A (100) film of ordered W0.5Mo0.5Si2 (about 8 Å thick ({001} on the underlying tetragonal axes), with Al for the outermost Si) was studied in LDA, where its DOS within ~0.2 eV of EF equals 0.778 states/eV per atom.
The (001) surface of PdNi5 (space group P2/m) (18.3 Å film) was studied in vdW-DF-cx, where its DOS within ~0.2 eV of EF equals 1.722 states/eV per atom, its DOS spin polarization near EF equals -80.10 % and its largest atomic spin magnetic moment equals 0.741 Bohr magnetons.
Within r2SCAN, the (100) surface of HfZrTi2N2 (space group Cmmm) (3.5 Å film) is found to have a DOS within ~0.2 eV of EF of 0.762 states/eV per atom.
The (001) surface of fcc Mg (11.3 Å film) was studied in PBEsol, where its DOS within ~0.2 eV of EF equals 0.514 states/eV per atom.
The (100) surface of β-Sn-type InSb (5.8 Å film) was studied in PBEsol+D3(BJ), where its DOS within ~0.2 eV of EF equals 0.414 states/eV per atom.
The (110) surface of NiIn4 (space group Ccce) (10.9 Å film) was studied in PBE, where its DOS within ~0.2 eV of EF equals 0.538 states/eV per atom.
The (100) surface of WTaO4 (space group P-42_1m) (9.9 Å film) was studied in PBE, where its DOS within ~0.2 eV of EF equals 0.242 states/eV per atom.
The (110) surface of W2MoSi6 (space group I4/mmm) (9.1 Å film) was studied in r2SCAN, where its DOS within ~0.2 eV of EF equals 0.410 states/eV per atom.
The (110) surface of PdAu (space group P4/nmm) (8.1 Å film) was studied in r2SCAN, where its DOS within ~0.2 eV of EF equals 0.948 states/eV per atom.
The (110) surface of Mn2ZnAl (space group P4/mmm) (5.7 Å film) was studied in PBEsol, where its DOS within ~0.2 eV of EF equals 0.803 states/eV per atom, its DOS spin polarization near EF equals -27.63 % and its largest atomic spin magnetic moment equals 3.070 Bohr magnetons.
ZnSnSb2 (space group R3m) was studied in LDA, where its DOS within ~0.2 eV of EF equals 0.120 states/eV per atom.
FeB-type TiSi was studied in PBE, where its DOS within ~0.2 eV of EF equals 0.308 states/eV per atom.
The (100) surface of IrNiGeSi (space group Pmn2_1) (5.3 Å film) was studied in PBE, where its DOS within ~0.2 eV of EF equals 0.496 states/eV per atom.
Within PBE, the (010) surface of TaVH (space group Cm) (8.1 Å film) is found to have a DOS within ~0.2 eV of EF of 0.844 states/eV per atom.
The (010) surface of Ag3Zn (space group C2/m) (4.3 Å film) was studied in LDA, where its DOS within ~0.2 eV of EF equals 0.287 states/eV per atom.
The (110) surface of MnFePdSi (space group F-43m) (8.2 Å film) was studied in PBEsol, where its DOS within ~0.2 eV of EF equals 0.722 states/eV per atom, its DOS spin polarization near EF equals 13.51 % and its largest atomic spin magnetic moment equals 3.542 Bohr magnetons.
The (001) surface of MoAlB MAB phase (space group Cmcm) (7.7 Å film) was studied in WC, where its DOS within ~0.2 eV of EF equals 0.508 states/eV per atom.
Within r2SCAN, the (10-10) surface of alpha-NiS (11.9 Å film) is found to have a DOS within ~0.2 eV of EF of 0.661 states/eV per atom.
Within PBE, the (100) surface of Co2Al3 (space group C2/m) (14.8 Å film) (remark: doubtful: the cells may differ in a second way, such as a distortion that only some of them made, so their differences needn't come from the stated change) is found to have a DOS within ~0.2 eV of EF of 0.556 states/eV per atom.
Within PBE+D3(BJ), a sheet of MnFeSeTe (space group Pmm2) (2 layers) is found to have a DOS within ~0.2 eV of EF of 0.524 states/eV per atom, a DOS spin polarization near EF of 32.49 % and a largest atomic spin magnetic moment of 2.198 Bohr magnetons.
MnGa2S4 (space group R3m) was studied in LDA, where its DOS within ~0.2 eV of EF equals 0.251 states/eV per atom, its DOS spin polarization near EF equals 11.51 % and its largest atomic spin magnetic moment equals 4.274 Bohr magnetons.
The (11-20) surface of AgCd (space group P-6m2) (7.5 Å film) was studied in PBEsol (remark: doubtful), where its DOS within ~0.2 eV of EF equals 0.432 states/eV per atom.
RuNiGe2 (space group P21/m) was studied in r2SCAN, where its DOS within ~0.2 eV of EF equals 0.376 states/eV per atom.
Within PBEsol, the (001) surface of TiSe (space group Pnma) (9.3 Å film) is found to have a DOS within ~0.2 eV of EF of 1.396 states/eV per atom.
Within PBE, a (110) film of NbO (about 8 Å thick, with Ru for the outermost Nb) is found to have a DOS within ~0.2 eV of EF of 0.703 states/eV per atom.
ordered PdGe0.5Si0.5 (space group P2_1) was studied in PBEsol, where its DOS within ~0.2 eV of EF equals 0.301 states/eV per atom.
Within RPBE, the (001) surface of rock-salt NbC (space group Fm-3m) (17.9 Å film) is found to have a DOS within ~0.2 eV of EF of 0.390 states/eV per atom.
Within PBE, ScTaC2 (space group R-3m) is found to have a DOS within ~0.2 eV of EF of 0.146 states/eV per atom.
A sheet of TiZrPTe2 (space group R3m) (2 layers) was studied in LDA (VWN), where its DOS within ~0.2 eV of EF equals 0.483 states/eV per atom.
Within PBE, the (001) surface of Pt (space group Fm-3m) (5.9 Å film) is found to have a DOS within ~0.2 eV of EF of 1.771 states/eV per atom.
The (11-20) surface of Si2CGe (space group P3m1) (5.2 Å film) was studied in PBE, where its DOS within ~0.2 eV of EF equals 0.173 states/eV per atom.
Within rev-vdW-DF2, ZrPtSi2 (space group Pmn2_1) is found to have a DOS within ~0.2 eV of EF of 0.278 states/eV per atom.